| Formula | Symmetry | System | Functional | Result | experiment |
|---|---|---|---|---|---|
| Ag₂Al₆AsP₃S₄ | Pmc2₁ | - | HSE06 with spin-orbit coupling where it matters, at 300 K | density-of-states mass of the holes in HSE06 0.97 mₑ | - |
| chalcopyrite copper thiogallate | - | - | hybrid DFT (HSE06) | calculated band gap 2.2 eV | band gap = 2.5 eV (77 K, direct, A transition, E parallel c, wavelength derivative reflectivity) |
| Lu₄In₂Se₇ (lutetium indium selenide) | P2₁/m | - | hybrid DFT (HSE06) | calculated band gap 1.0 eV | - |
| Ba4TiTe2O12 | R-3m | - | DFT (r2SCAN) | volume 14 Å³ per atom | - |
| CaLaAlGeTe2 | R-3m | - | r²SCAN+rVV10 | volume 30 Å³ per atom | - |
| BaZnGaO (barium zinc gallium oxide) | P4/nmm | - | DFT (r2SCAN) | surface energy of the lowest termination of the easiest face 0.55 J/m² | - |
| Al₁₅Ti₈NbO₄₀ (aluminum titanium niobium oxide) | Pm | - | hybrid DFT (HSE06) | calculated band gap with spin-orbit coupling 1.47 eV; density 3.83 g/cm³; energy above competing phases 40 meV/atom | - |
| LaYI4Br2 | C2 | - | hybrid DFT (HSE06) | volume 51 Å³ per atom | - |
| GeO₃Tl₂ | Cc | - | HISS | calculated band gap by HISS 3.55 eV; calculated excess of the least direct gap over the band gap by HISS 0.11 eV | - |
| Ta₃AlN (tantalum aluminum nitride) | Cmcm | (130) slab | DFT (r2SCAN) | work function 4.2 eV | - |
| KSr7Al4Nb4O24 | P-43m | - | DFT (r2SCAN) | formation energy -3.2 eV per atom | - |
| AsC₂Cr₂Ta | P6₃/mmc | - | DFT (r2SCAN) | density 9.10 g/cm³; energy above competing phases 30 meV/atom; cohesive energy 5.84 eV/atom; states at Fermi level 0.40 per eV per atom | - |
| Rh5In4Al | P2/m | - | DFT (r2SCAN) | density 10.48 g/cm³; energy above competing phases 29 meV/atom; cohesive energy 4.66 eV/atom; states at Fermi level 0.27 per eV per atom | - |
| B₄O₃Ti₇ | Immm | - | DFT (r2SCAN) | magnetic moment 0.0 μB per atom | - |
| NaLi3WO5 | P-1 | - | DFT (r2SCAN) | density 5.14 g/cm³; energy above competing phases 33 meV/atom; cohesive energy 5.10 eV/atom | - |
| Lu14Si14O47 | Cm | compare: mixture | RPBE against the same mixture relaxed again | energy in RPBE above the mixture of its competing phases 35 meV per atom | - |